First-principles data

Compound & Space group & Case & Theory & Remark & Highest optical phonon frequency at Γ [cm-1] \\
\hline
cubic Ba2O6TaTl & Fm-3m, #225 & uniaxial strain ∥ [001]: -1.6% & HSE06 & without LO-TO splitting & 833 \\
Sc2Te & I4/mmm & +3% biaxial strain in the (001) plane, other dimensions held & PET-OMat-S (machine-learned potential) & without LO-TO splitting & 248 \\
Cr3Si-type Nb3Pt & - & - & PBEsol & without LO-TO splitting & 271 \\
rhombohedral As3B2In3P2 & R3m, #160 & - & PBEsol & without LO-TO splitting & 699 \\